First-principles data

* Sc2Rh4TlAl (P4/mmm): DFT (PBEsol) N(E) within ~0.4 eV of EF 0.283 states/eV per atom
* MnFe₂Ge₃ (Cmmm), Al dopant on a Ge site (AlGe) (site 2 of 2), 1 in every 18 substituted: DFT (PBEsol) N(E) within ~0.4 eV of EF 0.626 states/eV per atom, spin polarisation near the Fermi level -42.63 %, net μ_spin per cell 27.84 Bohr magnetons, maximum local spin moment 1.872 Bohr magnetons
* Al2PAs (C2/m), Si substituting for P, 1 in 12: DFT (PBEsol) N(E) within ~0.4 eV of EF 0.253 states/eV per atom
* Sc₃Hf₂ZrN₆ (C2/m): optB88-vdW N(E) within ~0.4 eV of EF 0.247 states/eV per atom